1. rhombohedral TlGdSe₂ (R3̄m): r2SCAN+rVV10 shifted to the HSE06 gap refractive index in the long-wavelength limit 2.75, high-frequency dielectric constant 7.55, index of refraction at 589 nm 3.03, long-wavelength refractive-index anisotropy 0.068, Δn(589 nm) 0.081, direct absorption onset at α = 1 μm⁻¹ 2.68 eV
2. monoclinic Li₄PbCoO₆ (C2): r2SCAN+U effective mass of electrons 4.40 m_e
3. MgZn2-type HoTc₂: r2SCAN plasma frequency ω_p 3.92 eV, r.m.s. Fermi speed 2.95 ×10⁵ m/s, λ × ρ_0 11.5 ×10⁻¹⁶ Ω m², plasma frequency along the direction where it is lowest 3.58 eV, maximum plasma energy ħω_p 4.07 eV, product of resistivity and electron mean free path along the most favourable axis 10.9 ×10⁻¹⁶ Ω m²
4. orthorhombic VFe₄Ga (Cmmm): r2SCAN plasma frequency ω_p 3.88 eV, r.m.s. Fermi speed 3.30 ×10⁵ m/s, λ × ρ_0 13.0 ×10⁻¹⁶ Ω m², plasma frequency along the direction where it is lowest 3.40 eV, maximum plasma energy ħω_p 4.31 eV, product of resistivity and electron mean free path along the most favourable axis 11.3 ×10⁻¹⁶ Ω m²
5. hexagonal GdGa₂ (P6/mmm): r2SCAN gadolinium 5d density of states at the Fermi energy per eV per gadolinium atom 0.68, gadolinium 4f density of states at the Fermi energy per eV per gadolinium atom 0.026, gallium 4s density of states at the Fermi energy per eV per gallium atom 0.010, gallium 4p density of states at the Fermi energy per eV per gallium atom 0.16
6. monoclinic ZnPdGaO₄ (C2/m): r2SCAN ρ 6.60 g/cm3
7. orthorhombic KSbClF₃ (Pbca): r2SCAN shifted to the HSE06 gap refractive index in the long-wavelength limit 1.69, high-frequency dielectric constant 2.86, index of refraction at 589 nm 1.72, long-wavelength refractive-index anisotropy 0.047, Δn(589 nm) 0.055, Abbe number (ν_d) 30
8. MnNpTiO6 (P-31c): r2SCAN+U calculated band-gap energy 1.59 eV
9. rhombohedral Rb₂Zr(IO₃)₆ (R3̄): r2SCAN Zr quadrupolar coupling magnitude 2.15 MHz, highest Zr NQR frequency 0.646 MHz, V_zz at the I nucleus -57.6 ×10²¹ V/m², iodine electric field gradient (EFG) asymmetry parameter 0.39, I quadrupolar coupling magnitude 959 MHz, highest I NQR frequency 280 MHz
10. orthorhombic ScOsH₅ (Cmcm): r2SCAN shifted to the HSE06 gap calculated absorption edge offset above E_g 0.14 eV, direct absorption onset at α = 10 μm⁻¹ 2.39 eV, direct contribution to the absorption coefficient at 589 nm 0.00 per μm, photovoltaic efficiency limit of a 0.5 μm film from direct optical transitions 15.1 %
11. cubic ZnMnCr₄Te₈ (F4̄3m): r2SCAN+rVV10 Pugh ratio (K/G) 2.29, compressional wave velocity 3.94 km/s, S-wave velocity V_S 2.07 km/s, mean sound velocity v_m 2.31 km/s, Debye temperature T_D 231 K, lower limit of lattice thermal conductivity 0.51 W/(m K)
12. monoclinic Sr₃Au₂Al₄ (C2/m): r2SCAN mean Bader charge on strontium atoms 1.35 e, mean Bader charge on gold atoms -2.68 e, mean Bader charge on aluminum atoms 0.33 e
13. WCr3B4 (Imm2): r2SCAN formation energy from the elements -0.41 eV/atom
14. LiInSi₂O₆ clinopyroxene: r2SCAN Pugh ratio (K/G) 1.82, compressional wave velocity 6.97 km/s, S-wave velocity V_S 3.92 km/s, mean sound velocity v_m 4.36 km/s, Debye temperature T_D 580 K, lower limit of lattice thermal conductivity 1.6 W/(m K)
15. Ca2IrAl3 (R-3m): r2SCAN N(E_F) including spin-orbit coupling 0.44 per eV per atom, SOC-corrected cohesive energy 4.10 eV/atom
16. tetragonal Ra₂InO₃F (P4/nmm): r2SCAN m_e* (DOS) 0.32 m_e, N_C (300 K) 4.5e+18 cm^-3, ΔE to next CB 0.39 eV, hole mass 0.98 m_e, hole density-of-states effective mass 2.4 m_e, valence-band effective DOS at 300 K 9.4e+19 cm^-3
17. trigonal RbAgSO₄ (P31c): r2SCAN volume per atom 17.2 Å³ per atom
18. cubic NaAu₃ZrSe₄ (P4̄3m): r2SCAN+rVV10 shifted to the HSE06 gap refractive index in the long-wavelength limit 2.82, high-frequency dielectric constant 7.97, index of refraction at 589 nm 2.98, direct absorption onset at α = 1 μm⁻¹ 1.18 eV, calculated absorption edge offset above E_g 0.23 eV, direct absorption onset at α = 10 μm⁻¹ 2.62 eV
19. triclinic Gd₄Hf₃O₁₂ (P1̄): r2SCAN shifted to the HSE06 gap refractive index in the long-wavelength limit 2.01, high-frequency dielectric constant 4.03, index of refraction at 589 nm 2.04, long-wavelength refractive-index anisotropy 0.031, Δn(589 nm) 0.033, Abbe number (ν_d) 46
20. rhombohedral Cs₂Mn₃ScF₁₂ (R3̄m): r2SCAN+U local magnetic moment on Mn 3.95 Bohr magnetons
21. C26H18Cl2N2Pd (P-1): r2SCAN+rVV10 m_h* (17° from c) 1.4 m_e, hole effective mass at 20° from the normal to the ac plane 3.2 m_e, m_h* (20° from a) 10 m_e
22. Mg4In3 (I4/mmm): r2SCAN mean Bader charge on magnesium atoms 1.27 e, mean Bader charge on indium atoms -1.67 e
23. monoclinic AgCu₄(AsO₄)₃ (C2/c): r2SCAN net magnetic moment μ 0.00 μB per atom
24. cubic SmTl₃ (Pm3̄m): r2SCAN R at λ = 450 nm 61 %, R at λ = 550 nm 71 %, R at λ = 633 nm 73 %, R at λ = 650 nm 72 %
25. rhombohedral NH₄Fe(SO₄)₂ (R3): r2SCAN+U+rVV10 distance to the convex hull 0.0 meV/atom, ρ 2.80 g/cm3 [measured: NH4Fe(SO4)2 (phase not stated): density 2.49 g/cm³ (295 K, hexagonal)]
26. orthorhombic WAlGe (Fdd2): r2SCAN N(E_F) including spin-orbit coupling 0.45 per eV per atom
27. monoclinic HfZr₄Ru (C2/m): r2SCAN elastic constant C46 -9.2 GPa
28. tetragonal Rb₂PdF₄ (P4/mmm): r2SCAN shifted to the HSE06 gap direct absorption onset at α = 1 μm⁻¹ 6.81 eV, calculated absorption edge offset above E_g 2.97 eV, direct absorption onset at α = 10 μm⁻¹ 6.94 eV, direct contribution to the absorption coefficient at 589 nm 0.00 per μm, photovoltaic efficiency limit of a 0.5 μm film from direct optical transitions 0.0 %
29. monoclinic CuAu₂Te₄ (C2/m): r2SCAN (remark: metallic, and in good metals electrons carry most of the heat) Pugh ratio (K/G) 4.21, compressional wave velocity 3.20 km/s, S-wave velocity V_S 1.36 km/s, mean sound velocity v_m 1.54 km/s, Debye temperature T_D 158 K, lower limit of lattice thermal conductivity 0.39 W/(m K)
30. tetragonal Hf₂Ni₂GaSb (I4̄2d): r2SCAN calculated band-gap energy 0.58 eV
31. hexagonal Pr(OH)₃: r2SCAN effective mass of electrons 0.61 m_e
32. Ca3Rh4P4 (Immm): r2SCAN volume-normalized absorption cross section of a small nanosphere in water (400–700 nm) 21 μm²/μm³, volume-normalized absorption cross section of a small nanosphere in water (700–1350 nm) 6.2 μm²/μm³